As4 Ba1 Na4 Sr3 in P-43m
functional: DFT-r2SCAN
energy of formation: -1.04 eV per atom

B2 O5 Pb1 S1 Zr1 in P1
functional: DFT-PBEsol
energy of formation: -2.24 eV per atom

HfTiNbN3 in I4mm
functional: DFT-HSE06
energy of formation: -1.55 eV per atom

Ir3 Rh1 Sb4 Ti4 in P-43m
functional: PET-OMAD-S (machine-learned potential)
energy of formation: -0.80 eV per atom